Computed values

CuZn<sub>2</sub>GaTe<sub>4</sub> in I-42m, #121 / r²SCAN / magnetic moment per atom: 0.00 μB/atom
Ba2GdMoO6 in I4/m / r²SCAN / magnetic moment per atom: 0.80 μB/atom
trirutile Ta<sub>2</sub>VO<sub>6</sub> / GGA-PBEsol / magnetic moment per atom: 0.00 μB/atom
Ta<sub>8</sub>Zn in I4/mmm, #139 / r2SCAN+rVV10 / magnetic moment per atom: 0.00 μB/atom
Mo<sub>3</sub>Be<sub>2</sub>B<sub>2</sub> in Immm, #71 / r²SCAN / magnetic moment per atom: 0.00 μB/atom
LiCaAs in F-43m, #216 / HSE / magnetic moment per atom: 0.00 μB/atom
titanium aluminum carbide 312 MAX phase / GGA-PBEsol / magnetic moment per atom: 0.00 μB/atom
MgRu<sub>2</sub>Sb in Fm-3m, #225 / GGA-PBEsol / magnetic moment per atom: 0.00 μB/atom
LiSbTeO6 in P-31c / r²SCAN / magnetic moment per atom: 0.00 μB/atom
ZnGaAlS4 in I-4 / r²SCAN / magnetic moment per atom: 0.00 μB/atom
MgIn<sub>2</sub>GeN<sub>4</sub> in I-42m, #121 / r²SCAN / magnetic moment per atom: 0.00 μB/atom
PbMg8Cd7Se8S8 in Cm / HSEsol / magnetic moment per atom: 0.00 μB/atom
Co2MnIn in Fm-3m / r²SCAN (remark: the magnetic order is undecided) / magnetic moment per atom: 0.00 μB/atom
hexaiodobenzene (C<sub>6</sub>I<sub>6</sub>) / r2SCAN+rVV10 / magnetic moment per atom: 0.00 μB/atom
Ba<sub>3</sub>Ho<sub>2</sub>O<sub>6</sub> in I4/mmm, #139 / r²SCAN (remark: 4f moments left out) / magnetic moment per atom: 0.00 μB/atom
orthorhombic lutetium tungstate / HSE / magnetic moment per atom: 0.00 μB/atom